Computed values

At the r²SCAN level, the (10-1) surface of Al23B50 (P-1) shows a surface energy of 1.92 J/m².
At the HSE06, with r2SCAN's spin-orbit correction level, wurtz-kesterite ZnAg2SiS4 shows a computed band gap in the photodiode of 2.95 eV.